DFT results

With HSE06 hybrid DFT, we obtain for N on O's site next to interstitial Na in α-quartz SiO2 (P3221) (charge -1, spin 1/2, about C1 symmetry) (remark: this charge is never the stable one) a N↑ − N↓ summed over all N atoms of 0.00 electrons, a N↑ − N↓ summed over all Na atoms of 0.12 electrons, a N↑ − N↓ summed over all O atoms of 0.40 electrons and a N↑ − N↓ summed over all Si atoms of 0.47 electrons.